{"formula": "rhenium cluster (n = 4) on a bare TiC(100) substrate", "case": "not reacted with the substrate", "xc": "PBEsol", "remark": "the same calculation in r2SCAN+rVV10 missed its lab check", "energy of the heaped or upright form less the flat-lying form [eV]": 3.07}